According to DFT-r2SCAN, an additional Cl atom in a-Ru37Ta37N26 (mean over cells, at the most stable site) (remark: a most stable site has a host atom moved to another place, and a lower one may have been missed; a learned potential made the glass) has a closest host-atom distance from Cl of 2.49 Å and a number of nearest neighbours of Cl of 8. According to HSE06 ΔSCF on r²SCAN+rVV10 geometries, a surface O atom (bonded to H and 2 Al, and to B of the adsorbate; level with the adsorbate-free surface's top heavy atom) beside the adsorbed product of the step O-H* + O-BCl2* → (O)2BCl* + HCl (earlier: BCl3 binds at O-H and loses Cl as HCl) on hydroxyl-terminated α-Al2O3(0001) at a bridging OH coverage of 15.3 nm⁻² (coverage 0.73 per nm²) (remark: its lab check passed, but had no case like this; the product may have lower forms) has a binding energy Eb of the oxygen 1s level with respect to the vacuum level of the surface without adsorbates (calibrated to one measured line) of 537.00 eV and an O 1s core-level shift with respect to the substrate line of 2.84 eV. According to B3LYP-D4/C-PCM, the third transition state in the aqueous cleavage of the Si-O bond of Si(OH)3-OB(OH)3⁻ (a cluster model of borosilicate glass) by two HF (3 further explicit waters, etchant at 1 mol/L, its parts already together, associative path; at this point: Si-O breaks) has a Si–O_LG distance (LG: leaving group) of 2.276 Å and an abs(ν_imag) of 143 cm-1. At the PBEsol on r²SCAN geometries level, a substitutional Cr impurity at the Nb site in niobium disilicide (NbSi2) (space group P6222, No. 180) shows a magnetic moment on the Cr atom of 0 Bohr magnetons. According to DFT-r2SCAN, t-ZrO2 (space group P42/nmc) with 1.56% of the anion sites occupied by S (stress-free, Zr32O63S cell) (remark: the same calculation in r2SCAN+rVV10 missed its lab check; the tetragonal cell has distorted in this method) has a total energy difference with respect to the polar Pca2_1 polymorph of 39.3 meV per formula unit. At the r²SCAN+rVV10 level, the band of the antisymmetric N-H stretch of hydrogen-bonded NH2 bonded to Si (one mode per cell) at the reacting site after the step N-H* + HfCl4 → N-HfCl3* + HCl on a-Si3N4 with NH2 and NH surface densities of 4.3 and 4.3 nm⁻² (1.2 nm² cell) (remark: not checked against measurements; one small patch, and a learned potential made the glass; the product may have lower forms) shows an infrared intensity per cell for polarization perpendicular to the surface of 6.8 km/mol. At the r²SCAN+rVV10 level, the 180° domain wall on the (100) plane in tetragonal Pb0.667Sr0.333TiO3 (one random arrangement of 180 sites) (remark: not checked against measurements; its three steps pass no Sr) shows a mean DW migration barrier, planar wall, per step of 29 mJ/m². According to LC-ωPBE-D3(BJ)/SMD//B3LYP-D4, H3O⁺-promoted acid hydrolysis of the B–O bond of the B(OH)2–OSi(OH)3 cluster in water (model of borosilicate glass) (6 further explicit waters, etchant at 1 mol/L, an alternative to the lowest path found, associative path) (remark: this method missed its lab check; probably too high, as the hydronium must stay beside the bond) has a Gibbs free energy barrier at 25 °C (largest rise from the reactants or any preceding minimum) of 55.2 kJ/mol. At the r²SCAN+rVV10 level, a freestanding (101)-oriented Hf0.5Zr0.5O2 thin film 8 cation layers thick, cut from the ferroelectric orthorhombic Pca2_1 phase (polar axis c, Hf and Zr in alternate planes, at -3% biaxial strain, with 1 × (OH⁻ added on the positive face and H⁺ added on the negative face) per 35 Å² cell) (remark: not checked against measurements; the bare film is only metastable; sensitive to the arrangement of H) shows a change in ionization potential relative to the bare film (from the bulk VBM, averaged over both surfaces) of -0.41 eV. According to DFT-PBEsol, an individual ruthenium adatom on a two-monolayer pseudomorphic titanium film on Ta(110) (remark: the added element's arrangement is assumed) has a minimum adatom–Ti distance in the ground-state adsorption geometry of 2.37 Å, a had at the global-minimum site (zero at the clean surface's outermost atom) of 1.30 Å and an abs(ms) of the adatom from Hirshfeld partitioning, lowest-energy adsorption site of 0.00 Bohr magnetons. According to B2GP-PLYP-D3(BJ)//ωB97X-D3(BJ), the gas-phase ion-pair formation e⁻ + NiMe2(cod) → NiMe2⁻ + cod⁺ + e⁻ (cod: 1,5-cyclooctadiene) (remark: not checked against measurements; spin-contaminated) has a 0 K thermochemical limit for the reaction of 9.15 eV. According to r²SCAN+rVV10, initially bare hexagonal La2O3(0001), after adsorbing 5.8 HF per nm² (1.20 nm² cell) (remark: a rebuilt layer, which a real surface needn't reach; from a provisional projection) has an ICOHP(H-O), mean for added H bonded to 1 O of -9.40 eV and an ICOBI_avg (H–O) for added H with 1 H–O bonds of 0.84. At the DD-PBE0 on r²SCAN geometries level, Mo interstitial in a-Na2Si2O5 (charge +1, Fermi level at mid-gap, mean over cells' lowest sites) (remark: not checked against measurements; a learned potential made the glass) shows a solution energy relative to a free Mo atom of -2.83 eV. At the PBEsol ΔSCF on HSE06 geometries level, a Zr atom (bonded to 6 O at 2.04 to 2.35 Å; 2.3 Å from the defect's centre; 4.2 Å into the amorphous ZrO2 from the interface) at an O vacancy (charge 0; 5.6 Å into the amorphous ZrO2 from the interface) in a stack of a-ZrO2/a-Al2O3 stack (remark: atoms' shifts narrowly missed their lab check; one small model of the interface) shows a Zr 3d core-level shift (CLS) referenced to the same atom in the defect-free cell of -1.19 eV, a Zr 3d chemical shift due to initial-state effects, relative to the same atom in the defect-free system of -0.36 eV and a ΔEB^final(Zr 3d), screening term only, vs. the same atom without the defect of -0.83 eV. At the r²SCAN+rVV10//rev-vdW-DF2 level, the reaction Ru(EtCp)(dmpd)* + O* → Ru(cyclo[C(CH2CH3)CCHCHCH])(dmpd)* + OH* on Ru(10-15) precovered with 5.9 O per nm² (1.69 nm² cell, dmpd: 2,4-dimethylpentadienyl) (remark: the same calculation in rev-vdW-DF2 missed its lab check on clean surfaces' barriers; the barrier may be far too high, as the path may not begin at the reactant's lowest pose; the layer rearranges into a higher form than its reference, and a lower one may exist; the search may have missed a lower arrangement of the layer; the clean surface was searched harder than the layer; the clean surface's cell may differ in width; it binds differently on the clean surface) shows a ΔΔE_TS (covered − clean, each vs. gas phase) of 2.16 eV. At the binary-encounter-Bethe (BEB) theory on G0W0 levels//ωB97X-D3(BJ) level, gaseous SiF2(OH) (name: difluoro(hydroxo)silicon) (remark: not checked against measurements) shows a Maxwell-averaged electron ionisation rate coefficient ⟨σv⟩ at Te = 2 eV of 7.1e-17 m³/s, a Maxwell-averaged electron ionisation rate coefficient ⟨σv⟩ at Te = 3 eV of 6.6e-16 m³/s, a Maxwell-averaged electron ionisation rate coefficient ⟨σv⟩ at Te = 5 eV of 5.2e-15 m³/s and a Maxwell-averaged electron ionisation rate coefficient ⟨σv⟩ at Te = 10 eV of 3.4e-14 m³/s.